Simulation summary

Formula, System, Theory, Remark, Solute contribution to the specific grain boundary resistance [fΩ m²], Area-specific resistance [fΩ m²], "⟨R⟩, average electron reflection probability [%]", G/A (Landauer) [×10¹⁵ S/m²]
Al at the Σ9 (114)[1-10] symmetric tilt boundary in body-centred cubic W, "substitutional at W site, 2.35 solute atoms/nm²", LAK + Landauer transport, the same calculation in r2SCAN missed its lab check on pure metals' clean boundaries; the functionals differ widely on the added resistance; may not be converged, 0.15, 1.69, 56.4, 0.3337